Calculated properties

PBEsol on HSE06 geometries predicts that F on O's site next to N on O's site in Si2N2O (Cmc21) (charge +1, spin 1/2, about Cs symmetry, nucleus: F with 2 Si at 1.78 to 1.79 Å, part of the defect, 3.04 Å from the atom with the most spin) (remark: in a test radical the isotropic part was over 25% off the all-electron value) has an isotropic ¹⁹F hyperfine coupling a of -3.52 MHz and an axial ¹⁹F hyperfine coupling b (A∥ = a + 2b) of 1.00 MHz.
PBEsol on HSE06 geometries predicts that F on O's site next to F on O's site in θ-Al2O3 (C2/m) (charge -1, spin 1/2, on the O site with 3 Al at a mean 1.83 Å and the O site with 3 Al at a mean 1.79 Å, about C1 symmetry, nucleus: F with 3 Al at 1.96 to 2.02 Å and 1 F at 2.14 Å, part of the defect, 1.98 Å from the atom with the most spin) (remark: in a test radical the isotropic part was over 25% off the all-electron value) has an isotropic ¹⁹F hyperfine coupling a of 165 MHz and an axial ¹⁹F hyperfine coupling b (A∥ = a + 2b) of 22.8 MHz.
PBEsol on HSE06 geometries predicts that a nearest-neighbor F_O–F_O pair in quartz-type germanium dioxide (charge +1, spin 1/2, about C1 symmetry, nucleus: F with 1 Ge at 1.72 Å, part of the defect, 3.2 Å from the atom with the most spin) (remark: this charge is never the stable one; in a test radical the isotropic part was over 25% off the all-electron value) has an isotropic ¹⁹F hyperfine coupling a of 7.35 MHz and an axial ¹⁹F hyperfine coupling b (A∥ = a + 2b) of 1.53 MHz.
hybrid DFT (HSE06) predicts that a nearest-neighbor Fᵢ–Li_Zn pair in IGZO (InGaZnO₄) (P2/m, no. 10) (Ga and Zn ordered in rows, charge +1, spin 3/2, about C1 symmetry, nucleus: F with 1 Li at 1.87 Å, 1 Ga at 1.92 Å and 1 Zn at 1.99 Å, part of the defect, 2.32 Å from the atom with the most spin) (remark: in a test radical the isotropic part was over 25% off the all-electron value) has an isotropic ¹⁹F hyperfine coupling a of 32.4 MHz and an axial ¹⁹F hyperfine coupling b (A∥ = a + 2b) of -17.8 MHz.
DD-PBE0 on HSE06 geometries gives Ca on Hf's site next to F on O's site in monoclinic HfO2 (P21/c) (charge 0, spin 1/2, on the O site with 3 Hf at a mean 2.08 Å, about C1 symmetry, nucleus: F with 2 Hf at 2.09 to 2.22 Å and 1 Ca at 2.23 Å, part of the defect, 2.94 Å from the atom with the most spin) (remark: this charge is never the stable one) an isotropic ¹⁹F hyperfine coupling a of -0.09 MHz, an axial ¹⁹F hyperfine coupling b (A∥ = a + 2b) of 3.08 MHz and a net spin on the atom (in its Voronoi cell) of 0.001 electrons.
r2SCAN on HSE06 geometries predicts that a nearest-neighbor Fᵢ–Mn_Ga pair in wurtzite gallium nitride (charge +1, spin 1, about Cs symmetry, nucleus: F with 1 Mn at 1.85 Å and 2 Ga at 2.03 Å, part of the defect, 1.85 Å from the atom with the most spin) (remark: may be spin-contaminated; in a test radical the isotropic part was over 25% off the all-electron value) has an isotropic ¹⁹F hyperfine coupling a of 18.9 MHz and an axial ¹⁹F hyperfine coupling b (A∥ = a + 2b) of -5.07 MHz.